Calculated properties

| formula | space group | functional | refractive index at 589 nm (E ⊥ c) | refractive index along the c axis at 589 nm |
|---|---|---|---|---|
| RbNdSnBr6 | P312 | r2SCAN+rVV10 shifted to the HSE06 gap | 2.00 | 1.93 |
| Ge3SiO8 | P3_221 | r2SCAN shifted to the HSE06 gap | 1.65 | 1.66 |